Simulation summary

formula, space group, expt., theory, remark, formation energy from the elements [eV/atom]
FePt₂Ni₉, Cmmm, -, DFT-PBEsol, doubtful: it includes the strain energy of another functional's geometry, -0.05
half-Heusler MgAuSn, -, -, PET-OMAD-S (machine-learned potential), -, -0.47
Fe₂CoPd, P4mm, -, MACE-MPA-0 (machine-learned potential), -, -0.01
Ag₆InPb, P4/mmm, -, DFT (LDA), -, 0.02
CoNiSn₄, P4/mmm, -, RPBE, -, 0.05
V₂TaAsS₆, Cm, -, WC, doubtful: it includes the strain energy of another functional's geometry, -0.92
zinc-blende GaN, -, "GaN (P63mc): formation enthalpy = -37.7 kcal/mol, or -0.817 eV/atom (N2 equilibrium pressure)", DFT (LDA), -, -0.80
Li₂NiInF₇, Imma, -, PBE+U, -, -2.76
Lu₂CoGa₈, P4/mmm, -, DFT-PBE, -, -0.45
GeSnC₂, R3m, -, DFT-PBE, -, 0.70
NaMgBO₃, C2/c, -, DFT-PBEsol, -, -2.48
Al₃BiAs₂O₁₂, C2, -, DFT-PBE, -, -1.82